First-principles data

crystal	symmetry	case	functional	result
GdNi	Cmcm	-3.6% axial strain along [001] at fixed cross-section	MACE-MPA-0 (machine-learned potential)	ΔE vs. the undeformed cell 8.468 meV/atom; tension-positive uniaxial stress -3.716 GPa
CsKMnF6	F-43m	-	DFT (PBEsol)	magnetic moment per atom 0.33 μ_B/atom